Calculated properties

Calculations on Ca_{Ga}-Zr_{Ga} in monoclinic Ga₂O₃ (S = 1/2 center of charge +1 and roughly C1 symmetry, on one Ga site coordinated by 6 O at 2.00 Å on average and another by 6 O at 2.00 Å on average) with r2SCAN on HSE06 geometries yield a net spin on all the Ca atoms of 0.00 electrons, a net spin on all the Ga atoms of -0.02 electrons, a net spin on all the O atoms of 1.02 electrons and a net spin on all the Zr atoms of 0.00 electrons.
With r2SCAN+rVV10, we obtain for the band of the O-H stretch of weakly hydrogen-bonded OH bonded to Si (the lower in wavenumber of 2 such; one mode per cell) at the reacting site after the step O-SiMe3* + ZnEt2 → O-ZnEt* + SiMe3Et (earlier: SiMe3(NMe2) binds at O-H and loses NMe2 as HNMe2) on α-cristobalite SiO2(101) with 4.9 single silanols per nm² (1.6 nm² cell) (remark: such values missed their lab check in r2SCAN+rVV10; the product may have lower forms; rough for a hydrogen-bonded group) an anharmonic wavenumber (Morse estimate) of 3471 cm-1.
Calculations on an O atom (bonded to 2 Hf at 1.97 to 2.04 Å and 1 La at 2.41 Å; bonded to the added La; 2.7 Å into the monoclinic HfO2(001) from the electrode's outer plane) at La on Ti's site (0.5 Å outside the electrode's outer plane) in a stack of monoclinic HfO2(001) between Ti3AlC(001) electrodes with LAK ΔSCF on r2SCAN geometries (remark: atoms' shifts narrowly missed their lab check; one small model of the interface; atoms move off their sites; the stack's own moments are left out; the shift's zero is unsure by a few tenths of an eV) yield a core-level O 1s binding-energy shift (relative to the mean line 3 to 5.5 Å from the metal in the monoclinic HfO2(001) without the defect) of -1.01 eV.
Calculations on a surface Ti atom (bonded to 5 O, and to N of the adsorbate; 0.8 Å below the adsorbate-free surface's top heavy atom) beside intact adsorbed NF3 on bare anatase TiO2(101) (coverage 0.86 per nm²) with r2SCAN+rVV10 (remark: at best metastable, as a reacted form is lower) yield a shortest bond length Ti-O of 1.79 Å, a longest bond length Ti-O of 2.03 Å and a bond length Ti-N (to the adsorbate) of 2.52 Å.
With r2SCAN+rVV10, we obtain for the reaction O-H* + Cu(hfac)(vtms) → O-Cu(vtms)* + Hhfac (first ligand exchange; vtms = vinyltrimethylsilane) on hydroxylated α-Al2O3(0001), with 15.3 bridging OH per nm² (1.37 nm² cell) a zero-point correction to the adsorption energy before reaction of 0.00 eV and a zero-point correction to the reaction energy (from the separated reactants to the separated products) of 0.00 eV.
Calculations on Si₂H₆ adsorbed on the Si-terminated TaSi₂(101̄2) surface pre-covered by 7.9 Br nm⁻² (simulation cell of 1.53 nm² in the surface plane) with rev-vdW-DF2 (remark: this method missed its lab check on clean surfaces; the surface itself rearranges; it may split as it lands; the layer has a lower arrangement that the search missed; may include a further rebuilding of the surface) yield an adsorption energy (negative if bound) of -0.30 eV.
Calculations on interstitial H in amorphous In-W oxide (In:W = 5:1) (165-atom sample no. 2) with HISS + transition-state theory with r2SCAN prefactors (remark: a learned potential made the glass; the activation energy is too high, to judge by measurements on In-Ga-Zn oxides) yield a log10 of the defect's diffusivity in cm²/s (at 100 °C, Fermi level at the conduction band minimum, with trapping at charge -1) of -23.3, a log10 of the defect's diffusivity in cm²/s (at 200 °C, Fermi level at the conduction band minimum, with trapping at charge -1) of -18.6, a log10 of the defect's diffusivity in cm²/s (at 300 °C, Fermi level at the conduction band minimum, with trapping at charge -1) of -15.6 and a log10 of the defect's diffusivity in cm²/s (at 400 °C, Fermi level at the conduction band minimum, with trapping at charge -1) of -13.5.
With RPBE//rev-vdW-DF2, we obtain for the surface reaction H₂O(ads) + F(ads) → HF(ads) + OH(ads) on Ir(100) (remark: not checked against measurements) a reaction energy (each species adsorbed separately) of -0.12 eV.
With rev-vdW-DF2, we obtain for the reaction AlH3(N(CH3)3)* → AlH3* + N(CH3)3* on Al-terminated γ-TiAl(110) precovered with 17.5 Al per nm² (simulation cell of 1.37 nm² in the surface plane) (remark: this method missed its lab check on clean surfaces' barriers) an activation barrier from the adsorbed reactant of 0.90 eV, an energy of the transition state relative to the gas-phase reactant of -0.42 eV and an energy of the transition state less that on the clean surface, both relative to the gas of 0.47 eV.
With harmonic transition-state theory on rev-vdW-DF2, we obtain for cyclo[C(CH₂CH₃)CH₂CH₂CH₂CH](ads) → cyclo[C(CH₂CH₃)CH₂CH₂CHCH](ads) + H(ads) over Al-terminated Ni₂Al₃ (101̄1) (remark: this method missed its lab check on barriers) a log10 of the forward rate constant in s⁻¹ (200 °C) of 4.0, a log10 of the forward rate constant in s⁻¹ (300 °C) of 5.6, a log10 of the forward rate constant in s⁻¹ (400 °C) of 6.7, a log10 of the backward rate constant in s⁻¹ (300 °C, per site at unit coverages) of 3.9 and a log10 of the reaction probability per collision from the gas (300 °C) of 0.0.
Calculations on a metal-ferroelectric-metal stack of (001)-oriented Pca2_1 Hf₀.₅Zr₀.₅O₂ and Si-terminated CoSi₂(001) at zero bias (8 cation planes thick, ordered alloy, fluorite-type CoSi2 strained to fit the film, abrupt single-domain model, polarization counted from cubic fluorite, with 1/2 H added for each outermost cation at its top interface, polarized toward the top interface, planes counted from the interface that the polarization points away from) with r2SCAN+rVV10 (remark: not checked against measurements; the electrode is strained by up to 5.1%) yield a density of states at the Fermi level in cation plane 7 of 0.0067 per eV per cation and a density of states at the Fermi level in cation plane 8 of 0.093 per eV per cation.
Calculations on MoO₂Br₂ on the Si-terminated (112) surface of tetragonal MoSi₂ bearing 4.0 N(CH₃)₂ species per nm² (simulation cell of 1.24 nm² in the surface plane) with rev-vdW-DF2 (remark: this method missed its lab check on clean surfaces; the surface itself rearranges) yield an adsorption energy (negative if bound) of -2.56 eV.